At the rev-vdW-DF2 on r2SCAN+rVV10 geometries level, the reaction Ge-O + CH3OH → Ge-OCH3 + H-O of one molecule with one Ge-O bond in GeO2 (amorphous) (a single typical 1.76 Å bond between the attacked Ge (bound to 4 O) and the leaving O (bound to 2 Ge, bond angle 116°)) (remark: the same calculation in r2SCAN+rVV10 missed its lab check on reaction energies; a learned potential made the glass) shows a reaction energy (from the free gas and the empty glass, negative if favourable) of 0.39 eV. According to HSE06 (partly with r2SCAN force constants) + T-matrix and Boltzmann transport, an Au dopant on a Ga site in β-Ga2O3 [C2/m] (oct. Ga site, uncharged, defect conc. 1E20/cm³) (remark: the same calculation in r2SCAN missed its lab check; the longest shear waves are probably too slow) has a mean phonon-defect scattering rate (1 THz) of 0.54 ns⁻¹. According to r²SCAN, an O dopant on an As site in cubic ordered In0.25Al0.75As [P-43m] (ordered alloy) has a distance from the O atom to its nearest neighbour, Al (charge +1) of 1.84 Å, a displacement of the O atom from the lattice site (charge +1) of 0.64 Å, a distance from the O atom to its nearest neighbour, Al (charge -1) of 1.76 Å and a displacement of the O atom from the lattice site (charge -1) of 1.06 Å. According to HSE06-D3(BJ) on r2SCAN+rVV10 geometries, one He atom on free-standing monolayer 1H-MoS2 with a hole of one ring (three Mo and three S columns) (remark: r2SCAN+rVV10 missed its lab check on the few such cases measured; the empty sheet may be in a higher spin state) has an adsorption energy (in its physisorption well, negative if bound) of -0.019 eV. At the GGA-PBEsol level, orthorhombic ZrSi2 [Cmcm] (C49, cell axes c < a < b, [001] tensile loading with transverse stresses relaxed to zero) shows a true tensile stress (at 1% tensile strain) of 2.43 GPa, a true tensile stress (at 2.5% tensile strain) of 5.93 GPa, a true tensile stress (at 5% tensile strain) of 10.9 GPa and a true tensile stress (at 7.5% tensile strain) of 14.6 GPa. According to HSE06 on r2SCAN geometries, a Ga atom (with a share of the trapped electrons; neighbours O at 1.87, 1.93 and 2.02 Å; nearest metal Zn at 2.50 Å; 1.72 Å from the defect) at an O vacancy holding one H (charge -1; as H on metal; the missing O was bonded to 2 Ga and 1 Zn; nearest metals Zn at 1.7 Å, Ga at 1.7 Å, Ga at 2.1 Å, Zn at 3.4 Å and Ga at 3.5 Å) in amorphous Ga-Zn oxide (Ga:Zn = 1:1) (remark: such values missed their lab check; a learned potential made the glass; metals trap two of the electrons) has a quadrupole coupling C_Q of ⁷¹Ga of -36.4 MHz and a field-gradient asymmetry η of 0.54. According to r2SCAN+rVV10, a surface O atom (bonded to Ir, and to W of the adsorbate; 0.8 Å above the adsorbate-free surface's top heavy atom) beside reacted WOCl4 (split into Cl3OW (on Ir and O) and Cl (on Ir)) on Ir(111) with a quarter monolayer of O adsorbed at fcc hollows in a (2×2) pattern (coverage 0.98 × 10¹⁴ cm⁻²) (remark: other products may be lower) has a bond length O-Ir of 2.04 Å and a bond length O-W (to the adsorbate) of 1.78 Å. According to RPBE on r2SCAN geometries, a Hf dopant on a Mo site in hexagonal MoP [P-6m2] (chemical potentials bounded by the elemental phases or spontaneous vacancy formation, competing compounds not considered) (remark: not checked against measurements) has a solution energy (Mo-rich, Hf from bulk Hf) of -0.53 eV and a solution energy (P-rich, Hf from bulk Hf) of -1.78 eV. According to harmonic transition-state theory on RPBE//rev-vdW-DF2, the reaction AlH2F* → AlHF* + H* on Al-terminated Ni2Al3(10-11) has a log10 of the forward rate constant in s⁻¹ (200 °C) of 8.8, a log10 of the forward rate constant in s⁻¹ (300 °C) of 9.5, a log10 of the forward rate constant in s⁻¹ (400 °C) of 10.1, a log10 of the backward rate constant in s⁻¹ (300 °C, per site at unit coverages) of 8.0 and a log10 of the reaction probability per collision from the gas (300 °C) of 0.0. According to r2SCAN ΔSCF on r2SCAN+rVV10 geometries, a surface Hf atom (bonded to 3 F and 4 O, and to O of the adsorbate; 2.7 Å below the adsorbate-free surface's top heavy atom) beside adsorbed atomic O on HfO2(-111) (monoclinic, fluorinated, F coverage 18.3 nm⁻²) (coverage 0.76 × 10¹⁴ cm⁻²) (remark: its lab check passed, but had no case like this; the surface is metastable, as it has a lower form; its calibration, in a metal, may not carry over; a bond of the surface opens; less sure for a transition metal in a compound) has a core-level Hf 4f7/2 binding energy (from the vacuum level of the adsorbate-free surface, calibrated to one measured line) of 24.62 eV. At the HSE level, S on O's site next to Sn on Si's site in alpha-quartz SiO2 [P3221] (charge +3, spin 1/2, about C1 symmetry, nucleus: O with 1 S at 1.55 Å and 1 Si at 1.74 Å, 1.55 Å from the atom with the most spin) shows a principal ¹⁷O hyperfine value (smallest in size) of 5.65 MHz, a principal ¹⁷O hyperfine value (middle in size) of 7.84 MHz, a principal ¹⁷O hyperfine value (largest in size) of -73.7 MHz and a core-polarization part of the isotropic ¹⁷O hyperfine coupling of 22.1 MHz. According to r2SCAN on HSE06 geometries, a complex of a Hf dopant on an Al site and an Al vacancy in alpha-Al2O3 [R-3c] (charge -3, spin 1/2, about C1 symmetry, nucleus: Al with 6 O at 1.81 to 2.03 Å, 3.57 Å from the atom with the most spin) (remark: the isotropic part lacks core polarization) has an isotropic ²⁷Al hyperfine coupling a of 27.8 MHz and an axial ²⁷Al hyperfine coupling b (A∥ = a + 2b) of 1.11 MHz. At the r2SCAN molecular dynamics level, one impact of a neutral 25 eV Ne atom on F/Si(100)-(2×1) (two F per dimer, one on each atom) (impinging along the normal, aimed 0.1 Å from the highest Si, with the line 0.59 Å from an F atom 1.5 Å over the top and 0.10 Å from an Si atom in the top level, surface at 0 K, depths below the host's highest atom (above it negative)) (remark: one trajectory, not a mean) shows a distance from the projectile to its nearest atom (at 32.2 fs) of 1.75 Å, a distance from the projectile to its nearest atom (at 48 fs) of 2.05 Å, a distance from the projectile to its nearest atom (at 81 fs) of 2.34 Å, a distance from the projectile to its nearest atom (at 97.9 fs) of 2.14 Å, a distance from the projectile to its nearest atom (at 119.4 fs) of 2.22 Å and a distance from the projectile to its nearest atom (at 158.4 fs) of 3.05 Å. According to HSE, a near-interface hydrogen interstitial in a-Al2O3/bixbyite-In2O3(001) (0.9 Å into the bixbyite In2O3 from interface 1, bonded to 1 O at charge +1, bonded to 1 Al + 1 In at charge -1) (remark: one site in one model) has a net spin moment (charge state 0) of 1 μB, an intrinsic atomic orbital (IAO) charge of the H atom (charge state 0) of 0.02 e and a largest Hirshfeld spin of one atom, on H (charge state 0) of 0.35 μB. According to r2SCAN on HSE06 geometries, a Zr vacancy in zircon (ZrSiO4) (charge -1, spin 1/2, about C1 symmetry, nucleus: Zr with 8 O at 2.11 to 2.29 Å, 4.22 Å from the atom with the most spin) (remark: this charge is never the stable one; the state is in doubt; the isotropic part lacks core polarization; in a test radical the isotropic part was over 25% off the all-electron value) has an axial ⁹¹Zr hyperfine coupling b (A∥ = a + 2b) of -0.17 MHz. According to GGA-PBEsol, single-layer In2Se3 (α-In2Se3 prototype) (at +1% biaxial strain, in a form with sixfold metals and the middle anion off-centre, on the polar form's lattice) (remark: not checked against measurements) has an energy relative to the polar form of 26.66 meV per 5-atom cell. At the HSE level, a Zr dopant on an Al site in wurtzite AlN (charge 0, spin 1/2, about Cs symmetry, nucleus: Al with 4 N at 1.87 to 1.92 Å, 3.01 Å from the atom with the most spin) (remark: the isotropic part lacks core polarization) shows an isotropic ²⁷Al hyperfine coupling a of 27.9 MHz and an axial ²⁷Al hyperfine coupling b (A∥ = a + 2b) of 0.46 MHz. At the ωB97M(2) with measured sublimation enthalpies and rev-vdW-DF2's formation energy of the solid level, the net reaction ScBr3 (gas) + 5/2 SiH2Cl2 (gas) ⟶ ScSi (solid) + 3/2 SiBr2 (gas) + 5 HCl (gas) (remark: the same calculation in ωB97M-V missed its lab check) shows a reaction enthalpy at 298 K of 6.17 eV. According to PBEsol ΔSCF on r2SCAN geometries, a complex of an As-on-Ga antisite defect and a C dopant on an As site in zinc-blende GaAs [F-43m] (charge -1, atom: C with 1 As at 2.05 Å and 3 Ga at 2.05 to 2.08 Å, part of the defect) (remark: such values missed their lab check; one k-point can split like atoms by about 0.3 eV; less sure, as charge may have moved towards the hole) has a core-level C 1s binding-energy shift (relative to C on As's site at charge -1) of -0.01 eV. At the HSE06 on r2SCAN geometries level, an O atom (bonded to 2 In and 2 Ga; 2.71 Å from the defect) at interstitial H (charge +1; as a hydroxyl; nearest metals In at 2.4 Å, In at 2.6 Å, Ga at 3.0 Å, In at 3.1 Å and In at 3.3 Å) in a-In–Ga–Zn–O with cation ratio In:Ga:Zn = 3:2:1 (remark: such values missed their lab check; a learned potential made the glass) shows a quadrupole coupling C_Q of ¹⁷O of 3.83 MHz. At the PBEsol at r2SCAN's lattice level, a complex of a La dopant on a Hf site and a N dopant on an O site in hafnon (HfSiO4) (charge 0, Cs symmetry, local vibrational mode: the only one, mainly a stretch of Si-N, in a phonon gap) (remark: its lab check passed, but had no case like this) shows a harmonic wavenumber of 847 cm-1. According to r²SCAN, an atom of tungsten replacing scandium at the coincidence interface joining the (111) face of Al3Sc to the (0001) face of titanium (interfacial solute density of one atom per 0.87 nm², 1:4 surface cells in coincidence at 0°, titanium layer strained by -1.6% and -1.6%) (remark: not checked against measurements; an idealized interface, with no sites tried inside the Ti; the conductor would break within itself first) has a free-surface segregation energy from a substitutional site in bulk Al3Sc (negative if bound) (solute on the Al3Sc fracture surface) of -1.12 eV. At the CCSD(T)//ωB97X-D3(BJ) level, the gas-phase dissociative electron attachment e⁻ + Sn(allyl)2 → Sn(allyl)⁻ (rearranged) + allyl (remark: not checked against measurements) shows a thermochemical threshold energy at 0 K of 1.14 eV. According to ωB97M-V//ωB97X-D3(BJ), the gas-phase ion-pair formation e⁻ + AsMe2(NEt2) → AsMe2⁻ + NEt2⁺ (rearranged) + e⁻ (remark: not checked against measurements) has a thermochemical threshold energy at 0 K of 6.81 eV. According to r²SCAN, Ru_Al at the Al-terminated θ-CuAl2(001)/O-terminated α-quartz SiO2(0001) coincidence interface (solute replacing Al, d = 3.5 Å from the interface plane, solute density 1/1.08 nm⁻², coincidence cell 3:5, twist 15°, ε(SiO2) = 3.5%, -0.4%) (remark: not checked against measurements; an idealized interface, with no sites tried inside the SiO2; the partner has distorted; a lower, rearranged form isn't counted; may depend strongly on the coverage) has a segregation energy from a substitutional site in bulk CuAl2 (negative if bound) of -0.32 eV. At the r2SCAN+rVV10//rev-vdW-DF2 level, the dissociation of SiCl3F* into SiCl2F* and Cl* on the Si-terminated HfSi(210) surface (lattice parameters b < c < a) (remark: not checked against measurements) shows a reaction energy (each species adsorbed separately) of -2.03 eV. At the PBEsol ΔSCF on r2SCAN+rVV10 geometries level, a C atom (in C8H24HfN4; bonded to 3 H and N; C-N 1.44 Å; one of 6 alike) of reacted Hf(NMe2)4 (turned into C8H24ClHfN4 (with Cl from the slab, on Si)) on Si0.5Ge0.5(100)-(2×1), with one Cl on each dimer atom (coverage 0.82 per nm²) (remark: its lab check passed, but had no case like this; one random arrangement of the alloy; other products may be lower) shows a core-level C 1s binding energy (from the vacuum level of the adsorbate-free surface, calibrated to one measured line) of 290.67 eV. At the HSE level, Sc on Hf's site next to a vacancy of O in HfZrO4 [Pc] (on the O site with 2 Hf + 1 Zr neighbours at a mean 2.11 Å, net spin 1 μB at charge +2 and 0 μB at charge +1) (remark: such energies were too low in their lab check) shows a vertical emission energy if radiative (electron capture at charge +2) of 3.85 eV. At the r²SCAN level, the Mn_Al–C_Ni pair with C off-center in cubic NiAl [Pm-3m] (CsCl structure type, 108-site cell, separated by 3.78 Å (4.75 Å between the unrelaxed lattice sites), 1 common host neighbour(s), C with 1 Ni and 4 Al neighbours) shows a magnetic moment of Mn of 3.77 μB and a magnetic moment of C of 0.01 μB. According to r²SCAN, decohesion at a (10-10) layer of boron atoms substituting for nitrogen in hexagonal TaN [P-6m2] (WC prototype, B coverage 2.95 nm⁻², i.e. 1 B per 4 primitive in-plane cells, charge-neutral supercell, cut through an interplanar gap of 1.70 Å, one face N-terminated and the other Ta-terminated) (remark: r2SCAN probably overstates the clean faces' magnetism; the guest affects this cut only indirectly) has a rigid separation energy (at a rigid opening of 0.25 Å) of 0.604 J/m², a rigid separation energy (at a rigid opening of 0.45 Å) of 1.557 J/m², a rigid separation energy (at a rigid opening of 0.52 Å) of 1.920 J/m², a rigid separation energy (at a rigid opening of 0.65 Å) of 2.590 J/m², a rigid separation energy (at a rigid opening of 0.9 Å) of 3.771 J/m² and a rigid separation energy (at a rigid opening of 1.4 Å) of 5.292 J/m². According to HSE06 on r2SCAN+rVV10 geometries, an SnS-type monolayer of PbSnTe2 (Sn and Te above, Pb and Te below) (structure relaxed starting from a polar configuration) (remark: not checked against measurements) has an in-plane 2D polarization of 138 pC/m, an electrostatic potential step (vacuum above minus below) of -0.337 V and an effective charge of a metal atom over its polar displacement of 6.1 e. At the HSE06 on r2SCAN geometries level, an In atom (bonded to 5 O; to 6 O without the defect; 2.48 Å from the defect) at an O vacancy (charge +2; the missing O was bonded to 2 In, 1 Ga and 1 Zn; nearest metals In at 2.3 Å, In at 2.5 Å, Ga at 2.5 Å, Zn at 2.5 Å and In at 3.3 Å) in a-In–Ga–Zn–O with cation ratio In:Ga:Zn = 1:2:1 (remark: such values missed their lab check, which had only other elements; a learned potential made the glass) shows a quadrupole coupling C_Q of ¹¹⁵In of 366 MHz.